Computed values

r2SCANh gives SrSc2(SeO3)4 in P-1 an electronic permittivity of 3.23, a lowest optical vibration at Γ of 24 cm⁻¹ and a highest vibration at Γ, with the longitudinal shift of 906 cm⁻¹. DFT-r2SCAN predicts that Pd₂Ga in #62 has a shear modulus of 48 GPa and a Young's modulus of 132 GPa.